First-principles data

Calculations on one F atom replacing one O atom in amorphous Ga-Zn oxide (Ga:Zn atomic ratio 2:1) (O site originally coordinated by two Ga at 1.83 and 1.94 Å and one Zn at 2.09 Å) with hybrid DFT (HSE06) (remark: a learned potential made the glass; not checked against measurements; one site in one model) yield a Fermi level, counted upwards from the conduction band minimum, at which the ion takes two electrons and parts into a neutral O vacancy and a distant ion (charge +1) of 0.11 eV.
Calculations on the O-site F dopant in amorphous InGaZnO (In/Ga/Zn = 4/2/3) (first shell of the O site before the defect is introduced: Ga at 1.85 Å, In at 2.09 and 2.14 Å) with DD-PBE0 (remark: a learned potential made the glass; not checked against measurements; one site in one model) yield a Fermi level, counted upwards from the conduction band minimum, at which the ion takes two electrons and parts into a neutral O vacancy and a distant ion (charge +1) of 0.48 eV.
With hybrid DFT (HSE06), we obtain for F on O's site in amorphous InGaZnO4 of low density (4.75 g/cm³) (at an O site originally bonded to Ga at 1.84 Å, Ga at 2.02 Å, In at 2.25 Å, Zn at 2.35 Å) (remark: a learned potential made the glass; not checked against measurements; one site in one model) a Fermi level, counted upwards from the conduction band minimum, at which the ion takes two electrons and parts into a neutral O vacancy and a distant ion (charge +1) of 0.46 eV.
Calculations on one F atom replacing one O atom in amorphous In-Ga oxide (In:Ga atomic ratio 1:2) (first shell of the O site before the defect is introduced: Ga at 1.82 Å, In at 2.10 and 2.21 Å) with DFT (r2SCAN) (remark: a learned potential made the glass; not checked against measurements; one site in one model) yield a Fermi level, counted upwards from the conduction band minimum, at which the ion takes two electrons and parts into a neutral O vacancy and a distant ion (charge +1) of 0.60 eV.
Calculations on one Cl atom replacing one O atom in amorphous In-Zn oxide (In:Zn atomic ratio 2:1) (O site originally coordinated by four In atoms at 2.07, 2.15, 2.23 and 2.52 Å) with DFT (r2SCAN) (remark: a learned potential made the glass; not checked against measurements; one site in one model; includes a lasting rearrangement of the glass) yield a Fermi level, counted upwards from the conduction band minimum, at which the ion takes two electrons and parts into a neutral O vacancy and a distant ion (charge +1) of 0.90 eV.
With hybrid DFT (HSE06), we obtain for Cl on O's site in amorphous In-Ga-Zn oxide (In:Ga:Zn = 1:1:2) (at an O site originally bonded to Zn at 1.93 Å, Zn at 2.01 Å, In at 2.08 Å, Zn at 2.11 Å) (remark: a learned potential made the glass; not checked against measurements; one site in one model; includes a lasting rearrangement of the glass) a Fermi level, counted upwards from the conduction band minimum, at which the ion takes two electrons and parts into a neutral O vacancy and a distant ion (charge +1) of 0.36 eV.
With HISS, we obtain for Cl on O's site in amorphous Ga-Zn oxide (Ga:Zn = 1:2) (at an O site originally bonded to Ga at 1.83 Å, Ga at 1.85 Å, Zn at 1.99 Å) (remark: a learned potential made the glass; not checked against measurements; one site in one model; includes a lasting rearrangement of the glass) a Fermi level, counted upwards from the conduction band minimum, at which the ion takes two electrons and parts into a neutral O vacancy and a distant ion (charge +1) of -0.13 eV.
With HSE06 (relaxed in HSE06), we obtain for Cl on O's site in amorphous In-Ga-Zn oxide (In:Ga:Zn = 1:3:2) (mean over sites) (remark: a learned potential made the glass; not checked against measurements) a Fermi level, counted upwards from the conduction band minimum, at which the ion takes two electrons and parts into a neutral O vacancy and a distant ion (charge +1) of -0.01 eV.
Calculations on the O-site F dopant in amorphous InGaZnO (In/Ga/Zn = 5/1/3) (original O-site coordination: Ga, Zn and In at 1.79, 1.88 and 2.10 Å, respectively) with HISS (remark: a learned potential made the glass; not checked against measurements; one site in one model) yield a Fermi level, counted upwards from the conduction band minimum, at which the ion takes two electrons and parts into a neutral O vacancy and a distant ion (charge +1) of 0.36 eV.